First-principles data

Crystal, Symmetry, Method, Atomic volume [Å³/atom]
Zr2SnPtS8, C2/m, DFT-PBE, 23.3